First-principles data

r2SCAN with HSE06 band edges run on alpha-KHF2 (I4/mcm, No. 140), Na substitutional on K (Na(K)) finished: emission FWHM at 300 K for electron capture in charge state +1 = 1.25 eV